Calculated properties

transition-state theory on rev-vdW-DF2 with r²SCAN+rVV10's prefactor run on single Mo adatom on bare CoSi2(111), ending in a Si-Co-Si trilayer (remark: the same calculation in r2SCAN+rVV10 missed its lab check on barriers) finished: site-to-site jump frequency per path along the easiest direction at 25 °C = 2.6e-29 s⁻¹, site-to-site jump frequency per path along the easiest direction at 100 °C = 6.2e-21 s⁻¹, site-to-site jump frequency per path along the easiest direction at 250 °C = 2.2e-11 s⁻¹, site-to-site jump frequency per path along the easiest direction at 400 °C = 4.4e-06 s⁻¹
transition-state theory on r²SCAN+rVV10 run on a single Ru adatom on Ta(110) (remark: this method missed its lab check on barriers) finished: site-to-site jump frequency per path along the easiest direction at 25 °C = 6.3 s⁻¹, site-to-site jump frequency per path along the easiest direction at 100 °C = 1200 s⁻¹, site-to-site jump frequency per path along the easiest direction at 250 °C = 510000 s⁻¹, site-to-site jump frequency per path along the easiest direction at 400 °C = 1.4e+07 s⁻¹
transition-state theory on PBEsol with r²SCAN+rVV10's prefactor run on isolated Co adatom on Pt(111) (remark: the same calculation in r2SCAN+rVV10 missed its lab check on barriers) finished: site-to-site jump frequency per path along the easiest direction at 25 °C = 1.1e+08 s⁻¹, site-to-site jump frequency per path along the easiest direction at 100 °C = 6.7e+08 s⁻¹, site-to-site jump frequency per path along the easiest direction at 250 °C = 5.3e+09 s⁻¹, site-to-site jump frequency per path along the easiest direction at 400 °C = 1.7e+10 s⁻¹
transition-state theory on PBEsol run on a single Cu adatom on W(211) (remark: the same calculation in r2SCAN+rVV10 missed its lab check on barriers) finished: site-to-site jump frequency per path along the easiest direction at 25 °C = 1.8e+06 s⁻¹, site-to-site jump frequency per path along the easiest direction at 100 °C = 3e+07 s⁻¹, site-to-site jump frequency per path along the easiest direction at 250 °C = 7.4e+08 s⁻¹, site-to-site jump frequency per path along the easiest direction at 400 °C = 4.4e+09 s⁻¹
transition-state theory on r²SCAN+rVV10 run on isolated Ru_ad on pseudomorphic Ru_2ML/Cu(111) (remark: not checked against measurements; the adatom is partly embedded, or the surface buckles under it; probably depends on the cell's size; functionals disagree on its spin; the slab's magnetism may be an artefact; the added element's arrangement is assumed; the prefactor is assumed, and may be tenfold off) finished: site-to-site jump frequency per path along the easiest direction at 25 °C = 480000 s⁻¹, site-to-site jump frequency per path along the easiest direction at 100 °C = 1.6e+07 s⁻¹, site-to-site jump frequency per path along the easiest direction at 250 °C = 9.6e+08 s⁻¹, site-to-site jump frequency per path along the easiest direction at 400 °C = 9.9e+09 s⁻¹
transition-state theory on PBEsol run on isolated Rh adatom on two pseudomorphic Ru layers grown on Rh(111) (remark: not checked against measurements; the added element's arrangement is assumed) finished: site-to-site jump frequency per path along the easiest direction at 25 °C = 96000 s⁻¹, site-to-site jump frequency per path along the easiest direction at 100 °C = 3.1e+06 s⁻¹, site-to-site jump frequency per path along the easiest direction at 250 °C = 1.7e+08 s⁻¹, site-to-site jump frequency per path along the easiest direction at 400 °C = 1.5e+09 s⁻¹
transition-state theory on PBEsol with r²SCAN+rVV10's prefactor run on single cobalt adatom on Mo(110) whose surface layer is a quarter In (remark: not checked against measurements; the added element's arrangement is assumed) finished: site-to-site jump frequency per path along the easiest direction at 25 °C = 1.5e-08 s⁻¹, site-to-site jump frequency per path along the easiest direction at 100 °C = 0.00019 s⁻¹, site-to-site jump frequency per path along the easiest direction at 250 °C = 9.0 s⁻¹, site-to-site jump frequency per path along the easiest direction at 400 °C = 3500 s⁻¹
transition-state theory on rev-vdW-DF2 run on a single Ag adatom on bare TiN(111), ending in Ti (remark: the same calculation in r2SCAN+rVV10 missed its lab check on barriers; the program warned about an electronic state; only a scale, as the barrier is under 3 kT) finished: site-to-site jump frequency per path along the easiest direction at 100 °C = 8.4e+10 s⁻¹, site-to-site jump frequency per path along the easiest direction at 250 °C = 1.7e+11 s⁻¹, site-to-site jump frequency per path along the easiest direction at 400 °C = 2.6e+11 s⁻¹
transition-state theory on RPBE with PBEsol's prefactor run on a single Ir adatom on Ti(0001) under 1.5% of biaxial compression (remark: not checked against measurements) finished: site-to-site jump frequency per path along the easiest direction at 25 °C = 2.6e+07 s⁻¹, site-to-site jump frequency per path along the easiest direction at 100 °C = 2.5e+08 s⁻¹, site-to-site jump frequency per path along the easiest direction at 250 °C = 3.4e+09 s⁻¹, site-to-site jump frequency per path along the easiest direction at 400 °C = 1.4e+10 s⁻¹
transition-state theory on PBEsol with r²SCAN+rVV10's prefactor run on isolated N adatom on Ru(0001) (remark: the same calculation in r2SCAN+rVV10 missed its lab check on barriers) finished: site-to-site jump frequency per path along the easiest direction at 25 °C = 0.0016 s⁻¹, site-to-site jump frequency per path along the easiest direction at 100 °C = 2.5 s⁻¹, site-to-site jump frequency per path along the easiest direction at 250 °C = 11000 s⁻¹, site-to-site jump frequency per path along the easiest direction at 400 °C = 1.1e+06 s⁻¹
transition-state theory on r²SCAN+rVV10 run on single Ni adatom on Si(100)-(2×1):H (1 H per Si dimer atom) (remark: this method missed its lab check on barriers; the search for paths was incomplete; the adatom is metastable, as it's lower once it enters or rearranges the surface; it lies within the top layers, so is no ordinary adatom) finished: site-to-site jump frequency per path along the easiest direction at 25 °C = 1e-14 s⁻¹, site-to-site jump frequency per path along the easiest direction at 100 °C = 2.9e-09 s⁻¹, site-to-site jump frequency per path along the easiest direction at 250 °C = 0.0047 s⁻¹, site-to-site jump frequency per path along the easiest direction at 400 °C = 13 s⁻¹
transition-state theory on RPBE run on single molybdenum adatom on Co(0001) whose surface layer is a quarter Sn (remark: not checked against measurements; the adatom is metastable, as it's lower once it enters or rearranges the surface; the added element's arrangement is assumed) finished: site-to-site jump frequency per path along the easiest direction at 25 °C = 0.12 s⁻¹, site-to-site jump frequency per path along the easiest direction at 100 °C = 56 s⁻¹, site-to-site jump frequency per path along the easiest direction at 250 °C = 61000 s⁻¹, site-to-site jump frequency per path along the easiest direction at 400 °C = 2.9e+06 s⁻¹
transition-state theory on RPBE with r²SCAN+rVV10's prefactor run on a single N adatom on Ir(111) (remark: the same calculation in r2SCAN+rVV10 missed its lab check on barriers) finished: site-to-site jump frequency per path along the easiest direction at 25 °C = 200 s⁻¹, site-to-site jump frequency per path along the easiest direction at 100 °C = 29000 s⁻¹, site-to-site jump frequency per path along the easiest direction at 250 °C = 8.3e+06 s⁻¹, site-to-site jump frequency per path along the easiest direction at 400 °C = 1.9e+08 s⁻¹
transition-state theory on rev-vdW-DF2 run on Si/W₂N(001) (single adatom, clean surface, tetragonal β-Mo₂N structure type) (remark: the same calculation in r2SCAN+rVV10 missed its lab check on barriers; the surface is metastable, as it has a lower form) finished: site-to-site jump frequency per path along the easiest direction at 25 °C = 1.9e-14 s⁻¹, site-to-site jump frequency per path along the easiest direction at 100 °C = 4e-09 s⁻¹, site-to-site jump frequency per path along the easiest direction at 250 °C = 0.0049 s⁻¹, site-to-site jump frequency per path along the easiest direction at 400 °C = 11 s⁻¹
transition-state theory on PBEsol with r²SCAN+rVV10's prefactor run on isolated Mo adatom on Ag(110) (remark: the same calculation in r2SCAN+rVV10 missed its lab check on barriers; the adatom is metastable, as it's lower once it enters or rearranges the surface; the prefactor is assumed, and may be tenfold off) finished: site-to-site jump frequency per path along the easiest direction at 25 °C = 2e+09 s⁻¹, site-to-site jump frequency per path along the easiest direction at 100 °C = 8.7e+09 s⁻¹, site-to-site jump frequency per path along the easiest direction at 250 °C = 4.7e+10 s⁻¹, site-to-site jump frequency per path along the easiest direction at 400 °C = 1.2e+11 s⁻¹
transition-state theory on PBEsol with r²SCAN+rVV10's prefactor run on isolated Ti adatom on Al(111) (remark: the same calculation in r2SCAN+rVV10 missed its lab check on barriers; only a scale, as the barrier is under 3 kT) finished: site-to-site jump frequency per path along the easiest direction at 400 °C = 2.7e+11 s⁻¹